The (010) surface of Ba3Mg2As4 (C2/m) (4.5 Å film) was studied in SevenNet-l3i5 (machine-learned potential), where its surface energy equals 0.5 J/m2.